Crystal & Functional & Remark & Δ$_{r}$H(298 K) [kJ/mol] \\
\hline
gas-phase reaction MoOBr4 → MoBr4 + O & RPBE//PBE0-D3(BJ) & not checked against measurements & 488.4 \\